{"formula": "Cu3FeS4", "sg": "I-42m", "xc": "DFT-HSE06", "remark": "doubtful: it includes the strain energy of another functional's geometry", "ΔHf [eV per atom]": -0.30}
{"formula": "Sc2FeAl4Sn2", "sg": "I4/mmm", "xc": "DFT-r2SCAN", "ΔHf [eV per atom]": -0.44}